First-principles data

DFT (PBE) run on double perovskite FeNaCs2Cl6 (Fm-3m, #225) (remark: the highest polar mode's) finished: zone-center TO phonon frequency = 219 cm-1
r2SCAN+rVV10 run on cubic ZrBaO3 (remark: the highest polar mode's) finished: zone-center TO phonon frequency = 508 cm-1